Simulation summary

## Sc2Se2S (space group No. 12), point defect Co_i
the study of a defect (r2SCAN, against HSE06's band edges) results
defect's formation energy in mid-gap, under the growth that favours it: 0.27 eV
interstitial's formation energy in mid-gap, from its element: 0.27 eV

## Ti3Nb2Mo (space group No. 11)
r2SCAN meta-GGA results
magnetic moment: 0.00 μB per atom

## Hf16Ti16C32N (space group No. 8), spin-restricted
r2SCAN meta-GGA results
density: 9.11 g/cm³
cohesive energy: 7.51 eV/atom
states at Fermi level: 0.141 per eV per atom

## BaCa(CO3)2 (barium calcium carbonate) (space group No. 150)
HSE06 hybrid DFT results
calculated least direct gap: 6.13 eV
calculated band gap with spin-orbit coupling: 6.13 eV
density: 3.66 g/cm³
energy above competing phases: 9 meV/atom
experiment: density 3.62 g/cm³ (paralstonite, X-ray density, X-ray cell)

## TaAl2 (space group No. 62)
r2SCAN meta-GGA results
bulk modulus: 150 GPa

## NaTeF5 (sodium pentafluorotellurate(IV)) (space group No. 62)
r2SCAN+rVV10 results
formation energy: -2.55 eV per atom

## Lu2AuZn (space group No. 225), point defect V_Zn^{0}
r2SCAN meta-GGA results
change of the net moment by a vacancy: 0.00 μB

## In2V2O7 (space group C2/m)
r2SCAN+U results
volume: 13.3 Å³ per atom

## HfSi2O6 (space group No. 15)
the study of doping limits (r2SCAN, against HSE06's band edges) results
n-type doping limit below the conduction-band bottom: 0.71 eV
p-type doping limit above the valence-band top: 1.09 eV

## Ti2TaMo2(01-18) (space group No. 166)
r2SCAN meta-GGA results
work function: 4.21 eV

## Fe5Co6Ga (space group No. 71)
r2SCAN meta-GGA results
largest atomic moment: 3.09 μB
magnetisation: 2.10 T
size of the spin polarisation at Fermi level: 56 %
lead of parallel spins over the best other order: 198 meV per magnetic atom

## Si4TeS3 (space group No. 2)
r2SCAN+D4 results
formation energy: -0.02 eV per atom

## Y2NiRh4B4 (space group Fmmm), (001) surface
learned potential, on a structure that it relaxed and DFT didn't results
adsorption energy of O by a learned potential, on a structure that it relaxed and DFT didn't: -1.89 eV

## FeCo(1 1 1) (space group No. 227)
r2SCAN meta-GGA results
surface energy: 2.65 J/m²

## PdSnSe2(1 0 1) (space group No. 31)
RPBE results
remark: relaxed again to a volume 8% larger than its try's
adsorption energy of H by RPBE: 0.34 eV

## Hf7ZrO16 (space group P-1)
r2SCAN+rVV10 results
elongation of the equilibrium shape: 1.11
flatness of the equilibrium shape: 1.054
share of the equilibrium shape on its main form of face: 15 %
mean surface energy of the equilibrium shape: 1.75 J/m²
formation energy of a 5 nm particle: -3.693 eV per atom
sphericity of the equilibrium shape: 0.92